DFT results

## WMo (#65)
DFT (PBEsol) results
volume: 15.5 A^3/atom

## Pt$_3$PdZn$_4$ (#25), (001) biaxial strain, ε = +0.75%
DFT (PBEsol) results
largest Pd–ligand distance in the first coordination shell: 2.787 angstrom
out-of-plane strain ε$_⊥$ for the (001) orientation: -1.053 %